{"compound": "MnO(100)/RbF(100) heterointerface", "method": "r2SCAN+rVV10 with HSE06 band edges", "valence band offset ΔEv (positive if lower in RbF) [eV]": 3.47, "conduction band offset ΔEc (positive if lower in RbF) [eV]": -1.26}